## hexagonal Tc3B4C (space group P6_3/mmc, #194)
r²SCAN results
net spin moment: 0.00 μB/atom

## Mg3Zn2O5 (space group I4/mmm)
r2SCAN, averaged at 300 K results
avg. m_h*: 0.91 m_0

## orthorhombic NbOsSi (space group Pnma, #62)
r²SCAN results
mass per unit volume: 11.55 g/cm^3
formation energy with respect to competing phases: -138 meV per atom
cohesive energy per atom: 7.04 eV/atom
density of states at the Fermi level: 0.64 per eV per atom

## rhombohedral Ti2InN (space group R-3m, #166)
r2SCAN with the coupling to phonons results
Sommerfeld constant γ from r2SCAN: 9.57 mJ/(mol K²)